Computed values

Task: estimate the r2SCAN+DMFT at 600 K with no U on the anions, paramagnetic, at long wavelengths result for Bi1 Ni1 O6 Pb1 V1 in R3, no. 146 (double counting: following, bands: r2scan, kelvin: 600, wavelength: 633).
Answer: long-wavelength index of refraction from dynamical mean-field theory 2.88

Task: estimate the PBEsol+DMFT at 600 K with no U on the anions, paramagnetic, at long wavelengths result for the magnesium iron palladium oxide MgFe₂PdO₆ in R3, no. 146.
Answer: long-wavelength index of refraction from dynamical mean-field theory 3.32

Task: estimate the r2SCAN+DMFT at 600 K with no U on the anions, paramagnetic, at long wavelengths result for the niobium vanadium oxide Nb₂V₄O₉ in Pbcn, no. 60.
Answer: long-wavelength index of refraction from dynamical mean-field theory 2.36

Task: estimate the r2SCAN+DMFT at 600 K with no U on the anions, paramagnetic, at long wavelengths result for Cr3VO6 in R3 (double counting: following, bands: r2scan, kelvin: 600, wavelength: 633).
Answer: long-wavelength index of refraction from dynamical mean-field theory 2.69

In the lab, FeWO4 (ferberite, P2/c) shows a refractive index of 2.4 (at 671 nm).
Task: estimate the PBEsol+DMFT at 600 K with no U on the anions, paramagnetic, at long wavelengths result for wolframite-type iron(II) tungstate (double counting: following, bands: pbesol, kelvin: 600, wavelength: 633).
Answer: long-wavelength index of refraction from dynamical mean-field theory 2.46

Task: estimate the r2SCAN+DMFT at 600 K with a U on the anions, paramagnetic, at long wavelengths result for Ca2 Ni1 O6 Sb1 in P-1, no. 2 (double counting: following, bands: r2scan, kelvin: 600, wavelength: 633).
Answer: long-wavelength index of refraction from dynamical mean-field theory 2.53

Q: What does r2SCAN+DMFT at 600 K with no U on the anions, paramagnetic, at long wavelengths give for the nickel oxide Ni₇O₈ in Fm-3m, no. 225 (double counting: following, bands: r2scan, kelvin: 600, wavelength: 633)?
A: The long-wavelength index of refraction from dynamical mean-field theory is 2.65.

Q: What does PBEsol+DMFT at 600 K with no U on the anions, paramagnetic, at long wavelengths give for Fe2Pt2O7 in P-1?
A: The long-wavelength index of refraction from dynamical mean-field theory is 3.02.

Q: What does r2SCAN+DMFT at 600 K with no U on the anions, paramagnetic, at long wavelengths give for HgNiMn2O6 in R3?
A: The long-wavelength index of refraction from dynamical mean-field theory is 2.62.

Task: estimate the r2SCAN+DMFT at 600 K with no U on the anions, paramagnetic, at long wavelengths result for YTiO3 in Cc (double counting: following, bands: r2scan, kelvin: 600, wavelength: 633).
Answer: long-wavelength index of refraction from dynamical mean-field theory 2.56

Q: What does r2SCAN+DMFT at 600 K with no U on the anions, paramagnetic, at long wavelengths give for nickel(II) tellurite in R-3, no. 148 (double counting: following, bands: r2scan, kelvin: 600, wavelength: 633)?
A: The long-wavelength index of refraction from dynamical mean-field theory is 2.03.

Q: What does r2SCAN+DMFT at 600 K with no U on the anions, paramagnetic, at long wavelengths give for the potassium molybdenum oxide KMoO₂ in R-3m, no. 166 (double counting: following, bands: r2scan, kelvin: 600, wavelength: 633)?
A: The long-wavelength index of refraction from dynamical mean-field theory is 2.39.